formula  theory  remark  perpendicular height of the Ni atom above the sheet's outermost atomic plane for q = 0 [angstrom]  net atomic charge of Ni from Bader analysis, charge state 0 [e]
adsorbed nickel atom on freestanding single-layer WS2 (2H phase) under a biaxial tensile strain of 4%  HSE  such sites, shapes and spins missed their lab check  0.93  0.29